Simulation summary

Within rev-vdW-DF2, H2 on Mo(110) with 3.6 preadsorbed PF3 per nm² (1.12 nm² cell) (remark: it may split as it lands) is found to have a shortest bond from adsorbate H to surface Mo of 1.91 Å and a H-H bond length within the adsorbate of 0.86 Å.